Calculated properties

compound  system  method  remark  E_B(Mo 3d5/2) (E_F = 0, calibrated to one experimental line) [eV]  Mo 3d5/2 chemical shift referenced to the substrate's own Mo 3d5/2 line [eV]
Mo(110)-(2×1)-O (θ = 1/2, 3-fold hollow sites)  surface Mo atom (bonded to 2 O and 10 Mo, and to C of the adsorbate; 1.1 Å below the adsorbate-free surface's top heavy atom) beside intact adsorbed CF2, at a coverage of 0.89/nm²  RPBE ΔSCF on r2SCAN+rVV10 geometries  its lab check passed, but had no case like this  228.06  0.16